1. Al3B4P5As2 (Imm2): AM05 (remark: doubtful: it includes the strain energy of another functional's geometry) ΔH_f -0.21 eV per atom
2. HfTiCoSi2 (I-4m2): DFT (PBEsol) ΔH_f -0.31 eV per atom
3. YSc2AlC (P4/mmm): hybrid DFT (HSE06) ΔH_f -0.66 eV per atom
4. MnFeIn (Pnma): N12 (remark: doubtful: it includes the strain energy of another functional's geometry) ΔH_f 0.21 eV per atom
5. Cd3HgZn6S10 (Pm): hybrid DFT (HSE06) ΔH_f -0.78 eV per atom
6. MgSnZn2O4 (P2/m): RPA@r2SCAN ΔH_f -1.61 eV per atom
7. LaY2In3Se6 (C2/c): DFT (r2SCAN) ΔH_f -1.53 eV per atom
8. AuAg8 (I4/mmm): rMS-RPBEl (remark: doubtful: it includes the strain energy of another functional's geometry) ΔH_f -0.02 eV per atom
9. Cu2HgGeS3Se (Cm): AM05 ΔH_f -0.26 eV per atom
10. Cu2ZnGeS2Se2 (P1): PET-OMat-S (machine-learned potential) ΔH_f -0.41 eV per atom
11. Sc3IrO6 (R-3): DFT (r2SCAN) ΔH_f -3.06 eV per atom
12. MgAs4S8 (P-1): r2SCAN+D3(BJ) ΔH_f -0.25 eV per atom
13. CaPbTe2 (P4/mmm): vdW-DF-cx ΔH_f -1.08 eV per atom
14. NaAg2AlF6 (Fm-3m): DFT (PBEsol) ΔH_f -2.28 eV per atom
15. V2Pd2GeSi (Pmc2_1): hybrid DFT (HSE06) (remark: doubtful) ΔH_f -0.66 eV per atom
16. La4AgO7 (C2/m): DFT (PBEsol) ΔH_f -2.98 eV per atom
17. ZrFe2In5 (I4/mmm): PET-OMat-S (machine-learned potential) ΔH_f 0.06 eV per atom
18. β-CeZnPO: DFT (PBEsol) ΔH_f -1.83 eV per atom
19. Hg3STe2 (Imm2): WC ΔH_f -0.19 eV per atom
20. RbPtO6I (P-31c): DFT-LDA (remark: doubtful: it includes the strain energy of another functional's geometry) ΔH_f -0.92 eV per atom
21. Cs2RuI6 (Fm-3m): DFT (PBEsol) ΔH_f -0.94 eV per atom
22. C6H12N2Te4 (P-1): r2SCAN+rVV10 (remark: doubtful: it includes the strain energy of another functional's geometry) ΔH_f 0.03 eV per atom
23. Cu2Ge2PBi3 (C2): hybrid DFT (HSE06) (remark: doubtful: it includes the strain energy of another functional's geometry) ΔH_f 0.14 eV per atom
24. RbIF6 (R-3m): AM05 ΔH_f -1.98 eV per atom